Crystal  Space group  System  measured  Theory  Calculated band-gap energy [eV]
delafossite CuInO2  R-3m  -  -  revPBE  0.42
trigonal ordered ZnS0.5Te0.5  P3m1  under biaxial strain of -3% in the (0001) plane, other dimensions fixed  unstrained ZnS0.5Te0.5 (alloy): band gap 2.36 eV  HSE06@PBE  1.08